{"compound": "aqueous Si(OH)3-H + HF reaction (Si-H cleavage)", "system": "3 further explicit waters, etchant at 1 mol/L, associative path", "method": "ωB97M-V/SMD//B3LYP-D4", "remark": "this method missed its lab check; the change with temperature is unreliable", "Gibbs free energy of activation ΔG‡ at 80 °C for the greatest climb from the reactants or any previously reached minimum [kJ/mol]": 81.9, "log₁₀(k_TST/s⁻¹) per bond (80 °C, [etchant] = 1 M)": 0.8}